First-principles data

Crystal, System, Functional, Remark, NQCC C_Q for ¹⁷O [MHz]
amorphous phase of InGaZnO₄ (3 K/ps quench), "O atom (bonded to 1 In, 2 Ga and 1 Zn; 2.93 Å from the defect) at an O vacancy holding one H (charge -1; as H on metal; the missing O was bonded to 3 In; nearest metals In at 1.9 Å, In at 1.9 Å, In at 2.0 Å, Zn at 2.9 Å and Ga at 3.5 Å)", HSE06 on r2SCAN geometries, "such values missed their lab check; a learned potential made the glass; metals trap two of the electrons, and in HSE06 such forms are almost never as stable as charge +1; includes a lasting rearrangement of the glass", 3.48